HSE06 gives Ta2Nd2O7Cl2 (C2/m) (remark: 4f moments left out) a net magnetic moment of 0.0 μB/atom.
r²SCAN+U predicts that YFeW2O8 (P-1) has a net magnetic moment of 0.0 μB/atom.
r2SCAN gives CuSbF6 (Fm-3m) a net magnetic moment of 0.0 μB/atom.
r2SCAN gives SnZnP4O12 (C2/c) a net magnetic moment of 0.0 μB/atom.
r2SCAN predicts that Au3AcSi (I4mm) has a net magnetic moment of 0.0 μB/atom.
HSE06 predicts that MnZnGeO4 (Pnma) has a net magnetic moment of 0.0 μB/atom.
r2SCAN gives Ru8CrAl7O32 (P-1) (remark: the magnetic order is undecided) a net magnetic moment of 0.0 μB/atom.
r²SCAN+rVV10 gives PdGa3N20O56 (C2) (remark: the magnetic order is undecided) a net magnetic moment of 0.0 μB/atom.
r2SCAN gives Ta8Ti7ScC16 (P-1) a net magnetic moment of 0.0 μB/atom.
r2SCAN gives Rh17CrV36C18 (P-6m2) a net magnetic moment of 0.0 μB/atom.
r2SCAN gives TaOsSi (P-62m) a net magnetic moment of 0.0 μB/atom.
r2SCAN predicts that VAsO4 (Pbcn) has a net magnetic moment of 0.0 μB/atom.
HSEsol predicts that Sn16GaBe15P32 (P-4) has a net magnetic moment of 0.0 μB/atom.
vdW-DF3-opt2 predicts that MgSb4Te7 (P-3m1) has a net magnetic moment of 0.0 μB/atom.
r2SCAN gives double perovskite MnCoY2O6 a net magnetic moment of 0.0 μB/atom.
r²SCAN+rVV10 predicts that BeSr2O3 (Cmce) has a net magnetic moment of 0.0 μB/atom.
r2SCAN gives Zn9Ni4Y11 (Cmmm) a net magnetic moment of 0.0 μB/atom.
r2SCAN gives Fe3MnZr2 (R-3m) a net magnetic moment of 1.2 μB/atom.
r2SCAN gives ZnIr3La6 (P2_1/m) a net magnetic moment of 0.0 μB/atom.
HSE06 gives Ag16Al15SbSe8S24 (P1) a net magnetic moment of 0.0 μB/atom.
r2SCAN gives CaCu5-type Cu5Y a net magnetic moment of 0.0 μB/atom.
r2SCAN predicts that Au6Tl4Se5 (P31m) has a net magnetic moment of 0.0 μB/atom.
r2SCAN predicts that Fe9Ca4O17 (C2) (remark: the magnetic order is undecided) has a net magnetic moment of 0.5 μB/atom.
r2SCAN gives ScSb2 (I4/mcm) a net magnetic moment of 0.0 μB/atom.
LDA predicts that SnNbNi2 (Fm-3m) has a net magnetic moment of 0.0 μB/atom.
r2SCAN gives In8Se (I4/mmm) a net magnetic moment of 0.0 μB/atom.
r²SCAN+rVV10 gives In4BaSe7 (Pmn2_1) a net magnetic moment of 0.0 μB/atom.
vdW-DF-cx gives rhombohedral As2Te3 a net magnetic moment of 0.0 μB/atom.
r2SCAN predicts that Mg3TeSe2 (Cc) has a net magnetic moment of 0.0 μB/atom.
HSE06 gives Lu2Ba3O6 (I4/mmm) a net magnetic moment of 0.0 μB/atom.
r2SCAN gives HfNb5B6 (C2/m) a net magnetic moment of 0.0 μB/atom.
r2SCAN gives Cd3Li2O4 (C2/m) a net magnetic moment of 0.0 μB/atom.